{"compound": "tetragonal Na3PS4", "space_group": "P-421c", "method": "r²SCAN", "density [g/cc]": 2.22, "E_hull (compound itself excluded from the hull) [meV/atom]": -46, "cohesion energy [eV per atom]": 3.36, "measured": "Na3PS4 (cubic, I-43m): density = 2.2 g/cm³ (approximate value)"}
{"compound": "KAlTe2", "space_group": "C2/c", "method": "r²SCAN", "density [g/cc]": 3.58, "cohesion energy [eV per atom]": 3.19}